First-principles data

formula	space group	system	measured	theory	result
CaPtZnGa	R3m, rhombohedral	-	-	PET-OMAD-S (machine-learned potential)	arithmetic mean of the Voigt and Reuss shear moduli 26.52 GPa; Hill Young's modulus E$_H$ 69.94 GPa; elastic constant C$_{11}$ 147.7 GPa; elastic constant C$_{12}$ 92.61 GPa; elastic constant C$_{13}$ 28.73 GPa; elastic constant C$_{33}$ 66.03 GPa
Zr$_2$Nb$_3$C$_2$N$_3$	R3m, rhombohedral	-	-	PET-OMat-S (machine-learned potential)	arithmetic mean of the Voigt and Reuss shear moduli 139.4 GPa; Hill Young's modulus E$_H$ 353.5 GPa; elastic constant C$_{11}$ 429.8 GPa; elastic constant C$_{12}$ 151.5 GPa; elastic constant C$_{13}$ 180.0 GPa; elastic constant C$_{33}$ 402.5 GPa
Bi$_3$AlO$_6$	R3, rhombohedral	-	-	SevenNet-0 (machine-learned potential)	arithmetic mean of the Voigt and Reuss shear moduli 15.87 GPa; Hill Young's modulus E$_H$ 44.75 GPa; elastic constant C$_{11}$ 149.0 GPa; elastic constant C$_{12}$ 119.4 GPa; elastic constant C$_{13}$ 55.25 GPa; elastic constant C$_{33}$ 78.23 GPa
In$_3$PAsSb	P3m1, trigonal	-	-	PET-OMat-S (machine-learned potential)	arithmetic mean of the Voigt and Reuss shear moduli 21.08 GPa; Hill Young's modulus E$_H$ 54.60 GPa; elastic constant C$_{11}$ 75.92 GPa; elastic constant C$_{12}$ 29.00 GPa; elastic constant C$_{13}$ 26.64 GPa; elastic constant C$_{33}$ 83.90 GPa
Ge$_2$SSe	R$\bar{3}$m, rhombohedral	-	-	DFT-PBEsol	arithmetic mean of the Voigt and Reuss shear moduli 51.34 GPa; Hill Young's modulus E$_H$ 123.5 GPa; elastic constant C$_{11}$ 133.8 GPa; elastic constant C$_{12}$ 28.52 GPa; elastic constant C$_{13}$ 46.19 GPa; elastic constant C$_{33}$ 113.2 GPa
SnGe$_2$S$_3$	P$\bar{3}$m1, trigonal	-	-	SevenNet-l3i5 (machine-learned potential)	arithmetic mean of the Voigt and Reuss shear moduli 28.98 GPa; Hill Young's modulus E$_H$ 74.66 GPa; elastic constant C$_{11}$ 95.69 GPa; elastic constant C$_{12}$ 35.48 GPa; elastic constant C$_{13}$ 46.94 GPa; elastic constant C$_{33}$ 78.97 GPa
La$_3$C$_2$I	P$\bar{3}$m1, trigonal	-	-	PET-OMAD-S (machine-learned potential)	arithmetic mean of the Voigt and Reuss shear moduli 18.68 GPa; Hill Young's modulus E$_H$ 51.60 GPa; elastic constant C$_{11}$ 106.6 GPa; elastic constant C$_{12}$ 66.23 GPa; elastic constant C$_{13}$ 54.14 GPa; elastic constant C$_{33}$ 94.24 GPa
cubic PbTiO$_3$	Pm$\bar{3}$m, cubic	started as Pm-3m	PbTiO3 (P4mm): Young's modulus = 81 GPa (298 K); PbTiO3 (perovskite, P4mm): Poisson's ratio = 0.2 (ceramic, approximate)	DFT-PBE	arithmetic mean of the Voigt and Reuss shear moduli 90.98 GPa; Hill Young's modulus E$_H$ 232.1 GPa; energy relative to the P4mm phase 41.11 meV/atom; Poisson's ratio (Voigt–Reuss–Hill average) 0.276; longitudinal sound velocity v$_l$ (polycrystalline) 6.041 km/s